compound & case & theory & remark & result \\
\hline
TaF$_5$* dissociation into TaF$_4$* and F* on Si-terminated TaSi$_2$(10-12) with 17.7 preadsorbed Ta atoms per nm² & 1.53 nm² surface supercell & r²SCAN+rVV10//rev-vdW-DF2 & the same calculation in rev-vdW-DF2 missed its lab check on clean surfaces' barriers; an adsorbed state may be short-lived; the layer has a lower arrangement that the search missed; the surface itself rearranges; a lower path, on which other bonds change too, may exist & reaction barrier measured from the adsorbed reactant 0.48 eV \\
reaction Rh(acac)(CO)2* → Rh(CO)2* + acac* on Rh(211) precovered with 1.7 acac per nm² & 1.78 nm² cell, acac: acetylacetonate & r²SCAN+rVV10//rev-vdW-DF2 & the same calculation in rev-vdW-DF2 missed its lab check on clean surfaces' barriers; the slab's lower magnetic state isn't used & reaction barrier measured from the adsorbed reactant 0.39 eV \\
Al(Me-amd)I2(ads) → AlI$_2$(ads) + Me-amd(ads) on Al-terminated NiAl(100) & Me-amd: N,N'-dimethylacetamidinate & rev-vdW-DF2 & this method missed its lab check; a bond is so stretched that an adsorbate may be little more than its pieces; the surface itself rearranges; only an estimate, as no saddle converged; further bonds break past the saddle & reaction barrier measured from the adsorbed reactant 1.04 eV \\
reaction Ni(PF$_3$)$_4$* → Ni(PF$_3$)$_3$* + PF$_3$* on Ni/Si-terminated NiSi(111) precovered with 1.9 PF$_3$ per nm² & 1.54 nm² surface supercell & rev-vdW-DF2 & this method missed its lab check on clean surfaces' barriers & reaction barrier measured from the adsorbed reactant 1.05 eV; energy of the activated complex relative to the reactant in the gas phase 0.37 eV \\